Simulation summary

MACE-MPA-0 (machine-learned potential) predicts that Li5RuO4 (space group C2/m) has a formation energy per atom of -1.68 eV/atom. DFT (LDA) predicts that Zn₂N (space group P4₂/mnm) has a formation energy per atom of 0.23 eV/atom. DFT (PBEsol) gives Ag₄NiPtSe₄ (space group Cm) (in the Na₄NiPtSe₄ lattice) a DOS within ~0.2 eV of E_F of 0.085 states/eV per atom. As measured, ZrV2 (Fd-3m) has a density of 6.4 g/cm³. DFT (PBEsol) gives ZrV₂ (space group P6/mmm) a density of 6.576 g/cm³, a mean nearest-neighbour distance of 2.658 Å, a cell parameter a of 4.541 Å, a length of lattice vector c of 2.730 Å and an average Zr-site bond length (14 nearest neighbors) of 2.924 Å. hybrid DFT (HSE06) gives NbMoAs4 (space group P2/m) (+2.25% shear strain between [010] and [001]) a DOS within ~0.4 eV of E_F of 0.236 states/eV per atom, a strain energy of 3.311 meV per atom and a shear stress τ of 2.772 GPa. DFT (r2SCAN) predicts that Pd₂InTe (space group P-6m2) has an elastic stiffness coefficient c13 of 91.55 GPa, an elastic stiffness coefficient c33 of 140.2 GPa, an elastic stiffness coefficient c44 of 52.39 GPa, a Hill-averaged Poisson ratio of 0.376, a longitudinal acoustic velocity (polycrystalline average) of 3.990 km/s and a v_t (polycrystal) of 1.779 km/s. optPBE-vdW predicts that SnWO5 (space group C2) (+3% uniaxial strain along [010]) has a hole eff. mass (directional harmonic avg.) of 3.190 m_0. hybrid DFT (HSE06) gives Ba2SrO3 (space group C2/m) (C2 order) an energy relative to the Immm ordering of -0.324 meV per atom. DFT (PBEsol) predicts that FePt₆Ni (space group P4/mmm) has a cell parameter a of 5.432 Å, a length of lattice vector c of 7.663 Å, a density of 18.88 g/cm³, a mean nearest-neighbour distance of 2.712 Å, a minimum first-shell distance around Fe of 2.711 Å and a maximum first-shell bond length around iron of 2.716 Å. DFT (r2SCAN) gives Hf3PbO (space group Cmcm) (-3% biaxial strain in the (010) plane, other dimensions held) a mean nearest-neighbour distance of 2.365 Å, a minimum first-shell distance around Hf of 2.191 Å and a maximum first-shell bond length around hafnium of 2.332 Å. DFT (PBEsol) gives Cd₅ZnSSe₅ (space group P3m1) (biaxially strained by -1% in the (0001) plane) a calculated smallest direct gap of 0.478 eV. DFT (r2SCAN) predicts that TiTaMoCo (space group Imm2) has a volume of 15.3 Å³/atom.